O vacancy close to the o-Hf₀.₅Zr₀.₅O₂(100)/a-Al₂O₃ heterointerface, 2.8 Å into the orthorhombic Hf0.5Zr0.5O2 from interface 2, at a site bonded to 2 Hf + 2 Zr by r2SCAN meta-GGA (remark: one site in one model; shallow levels aren't counted) → lowest-energy charge state with the Fermi level at the valence-band maximum of orthorhombic Hf₀.₅Zr₀.₅O₂ 2 e, preferred charge state with EF at the bottom of the conduction band of orthorhombic Hf₀.₅Zr₀.₅O₂ -1 e